tetragonal Ti₃BC₃ [P4/mmm, No. 123] | hybrid DFT (HSE06) | compression modulus 241 GPa